Computed values

DFT (PBEsol) predicts that hexagonal ScTaNi4Ga2 (No. 187) has a density of states within about 0.2 eV of the Fermi level of 0.608 states/eV per atom.
LAK gives Sc<sub>4</sub>ZnC<sub>2</sub>Pb (P-6m2) a density of states within about 0.2 eV of the Fermi level of 0.581 states/eV per atom.
rVV10 predicts that O (oxygen) (I4/mmm) has a density of states within about 0.2 eV of the Fermi level of 0.426 states/eV per atom and a mean Fermi velocity of 5.146 10⁵ m/s.
DFT-LDA gives Ag8Ni (I4/mmm) (+1.5% biaxial strain in the (001) plane) a density of states within about 0.2 eV of the Fermi level of 0.340 states/eV per atom.